DFT results

We ran LDA on rescaled PBEsol geometries on a kink in the {100}-microfaceted close-packed step (A step) on the (111) surface of platinum (Pt) (Fm-3m) (derived from the unreconstructed high-index (15 13 23) face with one kink every 12.5 Å and 9.1 Å wide terraces) (remark: the same calculation in r2SCAN+rVV10 missed its lab check) and found that its estimated mean separation of thermally excited kinks (25 °C, independent-kink approximation) is 320 nm, its estimated mean separation of thermally excited kinks (200 °C, independent-kink approximation) is 19 nm and its estimated mean separation of thermally excited kinks (400 °C, independent-kink approximation) is 4.6 nm.